Calculated properties

r²SCAN on HSE06 geometries gives the P–C complex (P_Si–C_O) in alpha-quartz silicon dioxide (P3221) (charge +1, spin 1, about C1 symmetry, nucleus: O with 1 P at 1.53 Å and 1 Si at 1.68 Å, 2.66 Å from the atom with the most spin) (remark: in a test radical the isotropic part was over 25% off the all-electron value) a ¹⁷O A_iso of -10.3 MHz and an anisotropic ¹⁷O hyperfine coupling constant b (A∥ = a + 2b) of -4.52 MHz.